First-principles data

According to rev-vdW-DF2, the reaction Ti(NH3)Cl2* → TiCl2* + NH3* on N/Ti-terminated TiN(100) has a Ti-N distance in the transition state (breaking bond) of 2.60 Å, a magnitude of the transition state's imaginary frequency (rigid slab) of 104 cm-1, a net Bader charge on the adsorbate in the transition state of -0.06 e and a zero-point correction to the forward barrier of -0.03 eV.